DFT results

## Mn3Al4 [I4/mmm], neutral H interstitial, 35-atom cell
r²SCAN results
density of states within about 0.4 eV of the Fermi level: 0.770 states/eV per atom
spin polarisation near the Fermi level: -3.35 %
net spin moment of the cell: 24.44 μB
largest spin moment on one atom: 2.490 μB

## NiPd3PtFe5(110) slab [P4mm], thickness t = 3.7 Å
HSE06 results
work function: 4.55 eV

## Y3Si(010) slab [Pnma], thickness t = 4.5 Å
HSE06 results
density of states within about 0.2 eV of the Fermi level: 1.030 states/eV per atom

## HfMnF6 [Fm-3m], neutral Hf-on-Mn antisite (HfMn), 32-atom supercell
r²SCAN results
remark: doubtful: the run may have ended in a false, metastable or unconverged electronic or spin state
calculated widest gap near the Fermi level: 3.515 eV
calculated gap between filled and empty levels: 0.000 eV